Calculated properties

| Crystal | Case | Method | Remark | Result |
|---|---|---|---|---|
| a-TiO2 with an OH site density of 4.1 sites/nm² | reaction O-H* + Ru(EtCp)2 → O-Ru(EtCp)* + EtCpH (Ru(EtCp)2 = bis(ethylcyclopentadienyl)ruthenium), 1.46 nm² cell, gas at 10 Pa | transition-state theory on HSE06-D3(BJ)//r²SCAN+rVV10 | r2SCAN+rVV10 missed its lab check on sticking probabilities; one patch of a glass that a learned potential made | Arrhenius activation energy for reaction from the adsorbed state (250 °C) 1.80 eV; log k (base 10, k in s⁻¹) for the surface reaction from the adsorbed state at 250 °C -5.3; log10(k_rev/s⁻¹) at 250 °C 7.9; log10 of the reaction probability per impingement at T = 250 °C -12.3 |
| polar Pca2₁ ZrO2 containing Gd on 6.25% of cation sites together with compensating O-site vacancies on 1.56% of O sites | (111) film at +1% biaxial strain, one quasi-random Zr30Gd2O63 cell | r²SCAN+rVV10 | - | mean Born dynamical charge of Gd 4.05 e; mean Born dynamical charge of Zr 5.35 e; mean Born dynamical charge of O -2.67 e |
| gaseous W(PF3)3 | - | PBE0-D3(BJ) | - | molecular dipole 5.92 D; energy of the highest occupied molecular orbital -7.06 eV; calculated H-L gap 3.88 eV; zero-point vibrational energy (ZPVE) 86.0 kJ/mol; entropy at 298 K and standard pressure 508 J/(mol K); ω of the strongest IR band (harmonic) 851 cm^-1 |
| amorphous In-Ga-Zn oxide (In:Ga:Zn = 10:1:1) | In atom (bonded to 5 O; 2.72 Å from the defect) at interstitial H (charge -1; as a hydroxyl; nearest metals In at 2.6 Å, Ga at 2.7 Å, In at 2.7 Å, In at 2.7 Å and In at 2.8 Å) | HSE06 on r²SCAN geometries | such values missed their lab check, which had only other elements; a learned potential made the glass; it may ionize in a larger cell; metals trap two of the electrons, and in HSE06 such forms are almost never as stable as charge +1 | ¹¹⁵In NMR quadrupolar coupling parameter C_Q -234 MHz |